Computed values

| crystal | space group | system | method | remark | result | measured |
|---|---|---|---|---|---|---|
| CoPtNi | P3m1 | - | EAM (force field) | - | bulk modulus B0 187 GPa | - |
| cubic ZrSiO₄ | F4̄3m, cubic | - | PBE+D2 | - | theoretical Eg^dir 4.882 eV | - |
| AlAs | Pa-3 | (001) surface, 3.5 Å film | DFT-r2SCAN | - | ionisation energy 5.86 eV | AlAs (F-43m): ionisation energy = 6 eV |
| tetragonal ordered CaTe₀.₅Se₀.₅ | P4/mmm, tetragonal | - | PBE+D3 | - | theoretical maximum gap around the Fermi energy 1.470 eV; theoretical HOMO-LUMO energy gap ΔEHL 1.470 eV | - |
| monoclinic GeSi₂N₄ (010) | P2₁/m, monoclinic | 6.0 Å film | HSE06@PBE | - | ionisation energy 7.05 eV | - |
| monoclinic Zn₃SSeTe (010) | Cm, monoclinic | 4.1 Å film | HSE06@PBE | - | CBM depth below vacuum 2.97 eV | - |
| trigonal Ge₂SiC (112̄0) | P3m1, trigonal | 7.2 Å film | RPBE | - | theoretical Eg^dir 0.588 eV | - |
| trigonal Ge₅Si | P3̄m1, trigonal | In_{Ge} (site 3 of 5), 10% In | DFT (LDA) | doubtful | total magnetization of the cell 0.118 μB; maximum local spin moment 0.081 μB | - |
| orthorhombic ordered Ta₀.₅Nb₀.₅N | Pmc2₁, orthorhombic | - | DFT-PBE | - | volume per atom 13.0 Å^3/atom | - |
| trigonal HfTiS₂Se₂ | P3m1, trigonal | - | r2SCAN+D3(BJ) | - | a-axis length 3.595 Å; lattice constant c 11.87 Å | - |
| monoclinic ordered Hf₀.₅Zr₀.₅O₂ (010) | P2₁/m, monoclinic | 5.4 Å film | LAK | - | CBM depth below vacuum 2.44 eV | - |
| rhombohedral ordered InP₀.₅As₀.₅ | R3m, rhombohedral | Pb_{In} (next to 3 As and 1 P), under +3% of biaxial strain in the (0001) plane ({111} on the underlying cubic axes), 1 in 14 | RPBE | doubtful: it includes the strain energy of another functional's geometry | substitution energy E_sub 0.88 eV | - |